At the DFT (PBEsol) level, cadmium on the scandium site (Cd_{Sc}) (site 2 of 2) in Sc3ZrGa12 (P4/mmm, tetragonal) (sublattice concentration 1/6) (remark: doubtful) shows a N(E) within ~0.4 eV of E_F of 0.362 states/eV per atom. At the optB88-vdW level, tellurium on the antimony site (Te_{Sb}) (site 3 of 3) in Ga7As2Sb5 (I-4m2, tetragonal) (sublattice concentration 1/10) shows a calculated occupied-unoccupied gap of 0.000 eV. According to AM05, Ti4FeRu3Al8 (P-43m, cubic) has an average volume per atom of 13.9 Å3/atom. According to r2SCAN meta-GGA, a ZrTiAs2Te2(100) slab (Imm2, orthorhombic) (t_film = 7.2 Å) has a N(E) within ~0.2 eV of E_F of 0.482 states/eV per atom.